Simulation summary

r²SCAN gives the (114) surface of ScMn2Al5 in I4/mmm a surface energy of 1.51 J/m2.